$\mathrm{O_{i}}$ in α-GeSe was studied in HSE06 (remark: a lower state may be missing; a further charge may be stable; this method missed its lab check), where its highest stable charge state equals 0.00 e and its lowest stable defect charge state equals -2 e.

Within DD-RSH-CAM, $\mathrm{Ba_{Zn}}$ in ZnInGaO$_{4}$ [R3m] (remark: the carriers may be the host's own; a charge may not be stable) is found to have a highest stable charge state of 2 e.